Calculated properties

[PET-OMat-S (machine-learned potential)] ordered Hg0.4Zn0.6S0.6Te0.4 (Cm): ΘD (elastic) = 208.4 K